Computed values

crystal, space group, system, functional, remark, result, experiment
InCdAgS3, #8, -, an optimally tuned hybrid (PBE-based), -, tuned share of exact exchange at short range 28.1 %; spread of the Wannier function that it's tuned on 2.25 Å², -
AlAc3Se6, #36, -, TASK, -, calculated excess of the least direct gap over the band gap in TASK 0.00 eV, -
δ-HfN, -, -, r²SCAN, -, density 13.80 g/cm³; cohesive energy 7.45 eV/atom; states at Fermi level 0.298 per eV per atom, "density = 14 g/cm³, cohesive energy = 7.99 eV per atom (NaCl type)"
Sc3TaN4, R-3m, (01-18) surface, r²SCAN, -, adsorption energy of O by r2SCAN -1.731 eV, -
Ag4Mg6Ba, #187, "V_Mg×, at the Mg-rich extreme", r²SCAN, -, formation energy 0.86 eV, -
Mg2ZnTe3, Cmc21, -, G0W0 from r²SCAN, -, calculated band gap by G0W0 3.63 eV, -
Sn8TiPb27Te36, #25, -, HSE06, -, calculated band gap 0.68 eV, -
Tl2HgSnTe4, I-42m, (110) surface, r²SCAN, may be polar, surface energy 0.39 J/m², -